YAg₂Au₂In in #44 by PET-OMat-S (machine-learned potential) (remark: doubtful: the cell and its end members may not have kept one structure) → mixing energy relative to YAg₄In and YAu₄In in the F4̄3m structure -29.52 meV per atom